Relaxed structures from a DFT study of Cu on Ga's site at the As core of the Frank partial of vacancy type in GaAs (F-43m)

They can include metastable forms and reference structures, such as a clean host or a free molecule. Learned potentials proposed many of the starting structures, and made any amorphous part.

The defect in the dipole's cell (As308CuGa307, charge -2), relaxed in r2SCAN:
616
Lattice="21.3215 -21.2769 -1.8854 20.0624 21.2769 1.9412 0 0 16.0337" pbc="T T T"
Ga 26.306 -11.053 0.032
As 26.3 -8.59 0.035
Ga 28.546 -7.616 0.014
As 33.072 -7.451 0.039
Ga 7.863 -6.632 0.042
As 21.711 -5.31 0.048
As 28.513 -5.205 0.025
Ga 24.012 -4.546 0.04
As 7.913 -4.169 0.03
Ga 30.557 -3.879 0.039
Ga 10.277 -3.597 -0.045
Ga 3.35 -2.958 0.031
As 24.102 -2.111 0.037
Ga 29.541 -1.698 0.038
Ga 26.363 -1.224 0.023
As 3.492 -0.478 0.044
As 19.102 -18.342 0.092
Ga 21.493 -17.584 0.095
As 21.589 -15.12 0.074
Ga 23.955 -14.349 0.063
Ga 16.948 -14.099 0.077
As 23.98 -11.882 0.052
As 17.004 -11.634 0.068
Ga 19.352 -10.948 0.063
Ga 12.43 -10.395 0.076
As 19.383 -8.498 0.058
As 12.446 -7.943 0.085
Ga 21.707 -7.756 0.05
Ga 14.814 -7.379 0.054
Ga 35.272 -6.261 0.056
As 14.844 -4.951 0.052
Ga 17.188 -4.318 0.054
As 35.278 -3.732 0.053
Ga 37.636 -2.85 0.058
As 17.237 -1.901 0.076
Ga 19.55 -1.169 0.059
As 37.707 -0.353 0.051
As 12.558 1.898 0.382
Ga 9.52 7.559 1.763
As 7.397 6.155 1.94
As 14.078 7.65 1.927
As 9.546 10.03 1.886
Ga 11.688 11.332 1.916
Ga 27.491 -14.315 2.026
As 27.489 -11.803 2.044
Ga 29.7 -10.628 2.021
As 29.767 -8.159 2.039
Ga 25.16 -7.773 2.041
Ga 31.894 -6.784 2.046
As 25.155 -5.319 2.041
Ga 27.413 -4.386 2.029
As 31.89 -4.269 2.044
Ga 13.725 -4.036 2.033
As 4.501 -3.84 2.033
Ga 6.89 -3.162 2.037
As 27.728 -1.954 2.032
As 13.658 -1.635 2.021
Ga 22.99 -1.249 2.044
As 7.165 -0.664 2.026
As 34.065 -0.302 2.042
Ga 4.814 0.313 2.023
Ga 31.874 0.996 2.031
As 22.987 1.179 2.042
Ga 25.292 1.955 2.032
Ga 18.472 2.092 2.047
As 4.97 2.809 2.018
As 32.154 3.48 2.022
Ga 7.412 3.558 1.987
Ga 34.539 4.035 2.024
As 25.298 4.362 2.024
As 18.525 4.524 2.045
Ga 27.642 4.93 2.021
Ga 20.81 5.299 2.028
As 34.652 6.522 2.013
As 27.723 7.363 2.006
As 20.84 7.74 1.997
Ga 30.101 7.869 2.008
Ga 23.151 8.479 2
Ga 16.313 8.572 1.973
As 30.124 10.325 1.999
As 23.184 10.922 1.985
As 16.304 11.021 1.956
Ga 25.523 11.606 1.99
Ga 18.604 11.861 1.969
As 25.56 14.051 1.978
As 18.633 14.32 1.958
Ga 20.971 15.102 1.968
As 21.04 17.561 1.96
As 22.674 -18.41 2.107
Ga 17.936 -17.49 2.095
As 25.133 -15.157 2.07
As 18.065 -15.011 2.081
Ga 20.431 -14.28 2.079
As 20.486 -11.815 2.066
As 13.548 -11.331 2.068
Ga 22.826 -11.051 2.056
Ga 15.901 -10.711 2.07
As 22.848 -8.591 2.052
As 15.924 -8.262 2.066
As 8.961 -7.56 2.053
Ga 18.271 -7.616 2.061
Ga 11.31 -6.943 2.058
As 18.293 -5.18 2.06
As 11.325 -4.464 2.057
Ga 20.607 -4.452 2.053
Ga 34.053 -2.933 2.051
As 20.684 -2.015 2.053
Ga 16.045 -1.05 2.052
Ga 38.95 0.454 2.053
As 16.197 1.34 2.072
Ga 13.898 5.249 2.166
As 11.477 4.769 2.55
As 12.679 1.541 3.282
As 10.847 6.906 3.692
Ga 12.896 8.279 3.916
As 12.893 10.716 3.933
As 15.147 14.251 3.949
Ga 26.292 -11.054 4.048
As 26.291 -8.589 4.048
As 12.448 -7.929 4.038
Ga 28.522 -7.584 4.034
As 28.501 -5.183 4.041
Ga 24.015 -4.549 4.047
Ga 30.555 -3.877 4.045
Ga 3.351 -2.96 4.029
As 24.102 -2.113 4.049
As 17.226 -1.89 4.04
Ga 29.54 -1.696 4.021
Ga 19.542 -1.161 4.042
Ga 26.365 -1.229 4.044
As 3.495 -0.479 4.002
Ga 1.161 0.394 3.998
As 30.534 0.502 4.039
Ga 35.357 0.519 4.038
As 26.398 1.152 4.044
Ga 21.844 2.018 4.041
Ga 14.93 2.109 4.013
As 35.615 3.051 4.033
Ga 3.751 3.64 3.995
As 28.734 4.121 4.043
As 21.909 4.453 4.037
Ga 31.121 4.484 4.038
Ga 24.214 5.193 4.044
Ga 17.404 5.336 4.048
As 31.21 6.941 4.018
Ga 33.575 7.486 4.019
As 24.269 7.623 4.003
As 17.43 7.773 3.993
Ga 26.608 8.279 3.989
Ga 19.722 8.579 4.002
As 26.642 10.713 3.987
As 19.744 11.03 3.979
Ga 29.016 11.259 3.999
Ga 15.127 11.77 3.958
Ga 22.068 11.794 3.986
As 22.116 14.25 3.975
Ga 24.469 14.968 3.984
Ga 17.463 15.128 3.96
As 17.499 17.599 3.951
Ga 19.868 18.399 3.959
As 19.965 20.875 3.95
As 19.103 -18.343 4.104
Ga 21.493 -17.586 4.11
As 21.588 -15.122 4.087
Ga 23.952 -14.351 4.076
Ga 16.947 -14.105 4.082
As 23.972 -11.883 4.065
As 17.005 -11.639 4.071
Ga 19.353 -10.95 4.07
Ga 12.437 -10.382 4.056
As 19.384 -8.499 4.063
Ga 21.709 -7.758 4.056
As 33.075 -7.466 4.05
Ga 14.81 -7.347 4.066
Ga 7.858 -6.63 4.058
Ga 35.273 -6.266 4.062
As 21.713 -5.312 4.054
As 14.829 -4.909 4.057
Ga 17.181 -4.308 4.061
As 7.902 -4.163 4.062
As 35.278 -3.735 4.053
Ga 37.634 -2.85 4.065
Ga 12.697 -0.679 4.129
As 37.705 -0.353 4.055
Ga 8.245 0.125 4.147
As 19.543 1.269 4.072
As 8.575 2.615 4.055
As 15.147 4.502 4.094
Ga 10.27 -3.623 4.167
Ga 11.071 3.116 4.279
As 10.35 -1.211 4.809
Ga 28.612 1.83 4.798
Ga 9.577 7.321 5.798
As 7.36 6.137 5.912
As 9.6 9.877 5.85
Ga 11.685 11.308 5.934
As 27.498 -11.814 6.046
Ga 29.726 -10.671 5.972
As 29.776 -8.189 6.015
Ga 31.892 -6.785 6.047
Ga 27.41 -4.376 6.047
As 4.468 -3.85 6.042
As 27.745 -1.946 6.044
Ga 22.966 -1.259 6.048
Ga 4.664 0.336 6.032
Ga 31.933 0.875 6.04
As 22.938 1.168 6.041
Ga 25.216 1.914 6.035
As 4.951 2.817 6.005
As 32.151 3.416 6.03
Ga 7.388 3.583 6.015
Ga 34.524 4.026 6.035
As 25.339 4.343 6.028
Ga 27.668 5.064 6.025
Ga 20.798 5.29 6.043
As 34.65 6.514 6.026
As 13.989 7.52 5.953
As 27.709 7.461 6.013
As 20.853 7.733 6.002
Ga 30.105 7.889 6.015
Ga 16.24 8.507 5.989
Ga 23.163 8.48 6.006
As 30.133 10.341 6.006
As 23.186 10.922 5.992
As 16.279 10.975 5.969
Ga 25.53 11.588 5.998
Ga 18.585 11.839 5.979
As 25.561 14.039 5.99
As 18.624 14.304 5.967
Ga 20.965 15.094 5.974
As 21.039 17.556 5.964
As 22.689 -18.408 6.118
Ga 17.932 -17.488 6.103
As 25.145 -15.155 6.083
As 18.063 -15.009 6.089
Ga 20.428 -14.278 6.087
Ga 27.512 -14.327 6.06
As 20.483 -11.814 6.075
As 13.538 -11.31 6.074
Ga 22.822 -11.048 6.068
Ga 15.899 -10.721 6.071
As 22.846 -8.588 6.062
As 15.923 -8.276 6.059
Ga 25.157 -7.77 6.053
As 8.973 -7.572 6.059
Ga 18.269 -7.622 6.065
Ga 11.358 -7.082 6.071
As 25.155 -5.316 6.052
As 18.288 -5.187 6.06
As 11.411 -4.658 6.072
Ga 20.602 -4.457 6.056
As 31.889 -4.266 6.051
Ga 13.748 -4.003 6.077
Ga 6.837 -3.161 6.062
Ga 34.068 -2.951 6.058
As 20.654 -2.023 6.052
As 13.847 -1.568 6.104
Ga 16.192 -1.02 6.071
As 6.921 -0.637 6.084
As 34.124 -0.333 6.05
Ga 38.957 0.452 6.061
As 16.043 1.38 6.101
Ga 18.372 2.108 6.066
As 18.5 4.535 6.07
Ga 13.892 5.063 6.093
As 12.107 3.42 6.444
As 10.379 -1.184 7.334
Ga 28.612 1.832 7.271
As 10.704 6.872 7.875
As 12.873 10.664 7.946
Ga 28.542 -7.613 8.032
As 28.511 -5.203 8.041
As 7.916 -4.169 8.046
Ga 10.281 -3.609 7.975
Ga 3.351 -2.957 8.047
As 24.102 -2.111 8.048
Ga 26.363 -1.223 8.036
Ga 8.328 0.214 7.965
Ga 1.157 0.397 8.037
As 30.531 0.503 8.039
As 26.398 1.157 8.029
As 19.566 1.259 8.037
Ga 21.861 2.015 8.049
As 35.613 3.048 8.039
Ga 3.776 3.644 8.012
As 28.733 4.126 8.013
As 21.92 4.449 8.04
Ga 31.121 4.485 8.019
Ga 24.222 5.191 8.016
As 31.21 6.943 8.018
Ga 33.571 7.501 8.023
As 24.268 7.622 8.015
As 17.445 7.778 7.99
Ga 12.832 8.198 7.952
Ga 26.606 8.275 8.034
Ga 19.736 8.581 7.997
As 26.638 10.707 8.013
As 19.747 11.03 7.985
Ga 29.01 11.252 8.01
Ga 15.107 11.752 7.965
Ga 22.069 11.792 7.993
As 15.14 14.242 7.957
As 22.109 14.246 7.982
Ga 24.459 14.96 7.987
Ga 17.459 15.125 7.967
As 17.5 17.598 7.958
Ga 19.874 18.401 7.967
As 19.988 20.878 7.958
As 19.101 -18.342 8.108
Ga 21.491 -17.582 8.113
As 21.589 -15.119 8.092
Ga 23.955 -14.346 8.087
Ga 16.948 -14.099 8.091
As 23.977 -11.88 8.07
As 17.004 -11.634 8.079
Ga 26.302 -11.054 8.057
Ga 19.352 -10.949 8.078
Ga 12.43 -10.398 8.091
As 26.298 -8.59 8.054
As 19.382 -8.498 8.07
As 12.448 -7.945 8.099
Ga 21.706 -7.756 8.065
As 33.071 -7.456 8.057
Ga 14.818 -7.388 8.063
Ga 7.865 -6.636 8.058
Ga 35.271 -6.264 8.074
As 21.711 -5.31 8.06
As 14.849 -4.961 8.055
Ga 24.011 -4.546 8.054
Ga 17.192 -4.324 8.069
Ga 30.554 -3.878 8.054
As 35.278 -3.734 8.07
Ga 37.635 -2.852 8.075
As 17.244 -1.907 8.085
Ga 29.54 -1.696 8.053
Ga 19.556 -1.171 8.073
Ga 12.713 -0.591 8.074
As 3.49 -0.474 8.06
As 37.705 -0.354 8.067
Ga 35.357 0.517 8.062
As 8.587 2.816 8.056
As 15.114 4.523 8.135
Ga 17.385 5.346 8.086
Ga 14.966 2.116 8.21
Ga 10.751 4.37 8.211
As 12.616 1.735 8.854
Ga 9.485 7.56 9.845
As 9.536 10.025 9.912
Ga 11.688 11.326 9.945
Ga 27.41 -4.383 10.044
As 4.503 -3.838 10.049
Ga 6.893 -3.166 10.049
As 27.726 -1.951 10.047
As 7.165 -0.658 10.039
Ga 4.809 0.314 10.04
Ga 31.873 0.997 10.047
Ga 25.298 1.955 10.046
As 4.97 2.813 10.037
As 32.153 3.481 10.039
Ga 34.538 4.035 10.041
As 25.299 4.362 10.041
Ga 27.643 4.93 10.037
Ga 20.823 5.301 10.045
As 7.369 6.168 9.973
As 34.652 6.522 10.028
As 27.724 7.363 10.022
As 14.087 7.652 9.96
As 20.844 7.741 10.013
Ga 30.102 7.868 10.024
Ga 23.156 8.48 10.016
Ga 16.33 8.575 9.99
As 30.125 10.323 10.015
As 23.186 10.923 10.001
As 16.304 11.021 9.975
Ga 25.525 11.606 10.006
Ga 18.606 11.862 9.985
As 25.562 14.052 9.995
As 18.634 14.32 9.975
Ga 20.973 15.102 9.985
As 21.041 17.562 9.977
As 22.674 -18.41 10.12
Ga 17.936 -17.489 10.112
As 25.132 -15.157 10.094
As 18.064 -15.009 10.097
Ga 20.43 -14.279 10.097
Ga 27.49 -14.314 10.086
As 20.484 -11.814 10.083
As 27.487 -11.803 10.068
As 13.548 -11.334 10.085
Ga 22.825 -11.05 10.077
Ga 15.903 -10.718 10.084
Ga 29.697 -10.624 10.055
As 22.846 -8.59 10.069
As 15.927 -8.271 10.078
As 29.766 -8.154 10.053
Ga 25.158 -7.772 10.059
As 8.959 -7.567 10.069
Ga 18.274 -7.623 10.076
Ga 11.31 -6.959 10.075
Ga 31.893 -6.781 10.063
As 25.153 -5.318 10.057
As 18.299 -5.187 10.073
As 11.326 -4.48 10.077
Ga 20.612 -4.455 10.068
As 31.889 -4.267 10.059
Ga 13.737 -4.115 10.061
Ga 34.052 -2.932 10.067
As 20.692 -2.019 10.065
As 13.708 -1.725 10.057
Ga 22.997 -1.25 10.058
Ga 16.083 -1.076 10.08
As 34.064 -0.301 10.059
Ga 38.947 0.455 10.069
As 22.995 1.178 10.052
As 16.263 1.314 10.089
Ga 18.526 2.091 10.066
Ga 7.393 3.584 10.059
As 18.539 4.522 10.065
Ga 13.987 5.255 10.163
As 11.571 4.731 10.614
As 12.778 1.466 11.39
As 10.846 6.873 11.73
Ga 28.52 -7.58 12.05
Ga 3.35 -2.962 12.045
Ga 29.54 -1.695 12.036
As 3.491 -0.481 12.017
Ga 1.158 0.394 12.013
Ga 15.057 2.113 12.028
As 35.614 3.052 12.05
Ga 3.751 3.64 12.025
As 31.21 6.94 12.035
Ga 33.575 7.485 12.036
As 24.271 7.623 12.021
As 17.435 7.776 12.013
Ga 12.9 8.263 11.956
Ga 26.609 8.278 12.006
Ga 19.727 8.582 12.019
As 12.893 10.704 11.956
As 26.641 10.711 12.004
As 19.746 11.032 11.996
Ga 29.015 11.253 12.016
Ga 15.126 11.765 11.979
Ga 22.07 11.795 12.002
As 15.146 14.248 11.966
As 22.117 14.252 11.991
Ga 24.471 14.968 12
Ga 17.462 15.127 11.977
As 17.498 17.598 11.968
Ga 19.867 18.398 11.976
As 19.961 20.875 11.966
As 19.103 -18.343 12.12
Ga 21.494 -17.587 12.127
As 21.587 -15.122 12.104
Ga 23.951 -14.353 12.1
Ga 16.947 -14.105 12.099
As 23.971 -11.884 12.084
As 17.004 -11.64 12.09
Ga 26.292 -11.052 12.072
Ga 19.352 -10.951 12.088
Ga 12.436 -10.388 12.074
As 26.29 -8.587 12.066
As 19.384 -8.5 12.082
As 12.449 -7.937 12.056
Ga 21.708 -7.758 12.075
As 33.076 -7.462 12.064
Ga 14.818 -7.376 12.087
Ga 7.857 -6.636 12.074
Ga 35.273 -6.263 12.079
As 21.714 -5.312 12.072
As 28.498 -5.181 12.056
As 14.846 -4.947 12.084
Ga 24.015 -4.548 12.064
Ga 17.193 -4.326 12.079
As 7.898 -4.169 12.077
Ga 30.554 -3.876 12.061
As 35.278 -3.733 12.068
Ga 37.634 -2.849 12.082
As 24.104 -2.113 12.067
As 17.254 -1.909 12.063
Ga 19.564 -1.169 12.06
Ga 26.366 -1.228 12.062
Ga 12.709 -0.813 12.124
As 37.705 -0.352 12.072
As 30.533 0.503 12.057
Ga 35.357 0.519 12.055
As 26.397 1.153 12.063
As 19.579 1.261 12.089
Ga 21.871 2.018 12.057
As 8.578 2.597 12.082
As 28.733 4.12 12.061
As 15.163 4.505 12.125
As 21.914 4.453 12.057
Ga 31.12 4.483 12.056
Ga 24.217 5.193 12.062
Ga 17.423 5.34 12.067
Ga 10.267 -3.641 12.186
Ga 8.237 0.109 12.166
Ga 11.089 3.01 12.311
As 10.346 -1.229 12.819
Ga 28.611 1.829 12.818
As 7.382 6.114 13.945
Ga 9.602 7.309 13.905
As 9.611 9.875 13.863
Ga 29.733 -10.669 13.985
As 29.777 -8.185 14.027
Ga 4.662 0.331 14.045
As 4.954 2.808 14.018
As 32.151 3.416 14.048
As 25.339 4.343 14.048
Ga 27.667 5.063 14.043
As 34.649 6.514 14.043
As 13.991 7.506 13.986
As 27.709 7.46 14.031
As 20.854 7.735 14.02
Ga 30.104 7.887 14.033
Ga 16.232 8.505 14.007
Ga 23.163 8.481 14.023
As 30.131 10.338 14.024
As 23.186 10.922 14.009
As 16.281 10.975 13.987
Ga 11.685 11.312 13.957
Ga 25.529 11.586 14.014
Ga 18.584 11.839 13.996
As 25.56 14.037 14.007
As 18.624 14.304 13.984
Ga 20.964 15.094 13.991
As 21.038 17.556 13.98
As 22.69 -18.409 14.134
Ga 17.933 -17.489 14.12
As 25.15 -15.161 14.099
As 18.062 -15.009 14.107
Ga 20.426 -14.279 14.105
Ga 27.523 -14.337 14.079
As 20.483 -11.814 14.094
As 27.505 -11.819 14.06
As 13.537 -11.311 14.093
Ga 22.822 -11.048 14.086
Ga 15.9 -10.725 14.093
As 22.846 -8.588 14.08
As 15.925 -8.282 14.088
Ga 25.157 -7.768 14.071
As 8.971 -7.573 14.077
Ga 18.27 -7.625 14.086
Ga 11.356 -7.087 14.088
Ga 31.892 -6.782 14.061
As 25.155 -5.314 14.07
As 18.292 -5.191 14.085
As 11.41 -4.666 14.093
Ga 20.605 -4.459 14.076
Ga 27.411 -4.376 14.066
As 31.889 -4.264 14.066
Ga 13.752 -4.033 14.091
As 4.464 -3.856 14.058
Ga 6.831 -3.169 14.078
Ga 34.068 -2.95 14.074
As 20.66 -2.025 14.078
As 27.746 -1.947 14.064
As 13.867 -1.607 14.107
Ga 22.97 -1.259 14.069
Ga 16.205 -1.034 14.08
As 6.912 -0.655 14.098
As 34.125 -0.332 14.067
Ga 38.958 0.453 14.078
Ga 31.933 0.875 14.058
As 22.942 1.168 14.067
As 16.099 1.369 14.111
Ga 25.219 1.913 14.058
Ga 18.413 2.109 14.075
Ga 7.41 3.546 14.095
Ga 34.524 4.026 14.052
As 18.502 4.537 14.094
Ga 13.88 5.035 14.128
Ga 20.799 5.292 14.062
As 11.91 3.602 14.509
As 10.362 -1.183 15.344
Ga 28.612 1.831 15.291
As 10.79 6.776 15.903
Ga 12.705 -0.518 15.992
Ga 8.29 0.252 15.978
Ga 3.779 3.634 16.028
As 28.733 4.126 16.031
Ga 31.122 4.485 16.036
Ga 24.218 5.191 16.034
As 31.21 6.943 16.036
Ga 33.571 7.5 16.041
As 24.266 7.621 16.033
As 17.444 7.788 16.007
Ga 12.786 8.212 15.965
Ga 19.733 8.584 16.014
As 12.887 10.676 15.959
As 26.636 10.706 16.03
As 19.747 11.032 16.002
Ga 29.008 11.251 16.027
Ga 15.109 11.763 15.981
Ga 22.068 11.792 16.01
As 22.107 14.245 15.999
As 15.145 14.251 15.973
Ga 24.456 14.957 16.005
Ga 17.461 15.13 15.984
As 17.503 17.602 15.975
Ga 19.875 18.403 15.984
As 19.989 20.879 15.975
Ga 1.161 0.396 16.053
As 30.532 0.502 16.056
Ga 35.358 0.517 16.08
As 26.398 1.157 16.052
As 19.561 1.261 16.068
Ga 21.856 2.015 16.074
As 8.663 2.776 16.073
As 35.614 3.048 16.057
As 21.917 4.45 16.06
Ga 17.368 5.36 16.102
Ga 26.605 8.275 16.051
Ga 14.971 2.139 16.168
As 15.102 4.543 16.174
Cu 10.61 4.373 16.363
